First-principles data

r²SCAN run on CaGaPtY (#38) finished: electron-phonon coupling constant λ = 0.483, electrons' mean free path at 300 K = 3.550 nm